Simulation summary

## dissociation of [Ta(OH)4(H2O)2]⁺ into [TaO(OH)3(H2O)2] and H⁺ in aqueous solution
ωB97M-V/SMD//B3LYP-D4 with 12 explicit outer waters results
remark: this method missed its lab check; the method's mean absolute error on like measurements is 1.6 log units
pKa at 25 °C: 3.4
standard Gibbs energy of reaction at 25 °C: 19.6 kJ/mol

## the aqueous equilibrium [MoO2(O2)(H2O)2] ⇌ [MoO2(O2)(OH)]⁻ + H2O + H⁺, ligand, in any protonation state: peroxide
PBE0-D3(BJ)/SMD//B3LYP-D4 with no outer waters and a literature proton hydration energy results
remark: the same calculation in ωB97M-V/SMD missed its lab check; the method's mean absolute error on like measurements is 4.1 log units
pKa at 25 °C: -4.1